Computed values

- rock-salt BaO: GLLB-SC calculated bandgap energy 4.6 eV; vs experimental value: band gap = 3.8 eV